First-principles data

Crystal & Case & Theory & Remark & Result \\
\hline
gaseous PMe2(NCO)⁺ & doublet, cation of: (isocyanato)dimethylphosphine & ωB97X-D3(BJ) & - & ZPE 2.451 eV \\
bare AlN(10-10) & Al atom (bonded to 3 C, and to N of the surface) of intact adsorbed AlMe3, coverage 1.08 per nm² & PBEsol ΔSCF on r2SCAN+rVV10 geometries & its lab check passed, but had no case like this; its calibration, in a metal, may not carry over; at best metastable, as a reacted form is lower & Al 2p3/2 core-level binding energy (CLBE, from the surface's pre-adsorption vacuum level, aligned to one measured peak) 77.72 eV \\
clean (100) surface of TiN & N atom (bonded to O, and to Ti of the surface) of intact adsorbed NO, coverage 0.86 per nm² & r2SCAN ΔSCF on r2SCAN+rVV10 geometries & its lab check passed, but had no case like this & Fermi-referenced N 1s XPS binding energy calibrated to a single measured peak 397.04 eV; N 1s relative binding energy (substrate line set to zero) -0.18 eV; initial-state term of ΔE_B(N 1s) relative to the substrate line 0.28 eV; ΔBE_final(N 1s) vs. substrate peak -0.46 eV \\
the hcp Ru(0001) / 7.2 C atoms per nm² / CsCl-type RuAl(110) junction & listed from the bottom up, matched at 15:8 surface cells, strained by up to 2%, close-packed rows parallel & RPBE & the same calculation in r2SCAN missed its lab check; an idealized interface & work of separation at the weakest cut 3.14 J m-2 \\